Computed values

Cs2PdBi2 (Cmcm) by r2SCAN+rVV10 → net magnetization 0.00 μB/atom